T′-Sm2CuO4 (I4/mmm) by r2SCAN → E_form -2.9 eV atom⁻¹
KLiSi2O5 (P21) by r2SCAN → E_form -2.8 eV atom⁻¹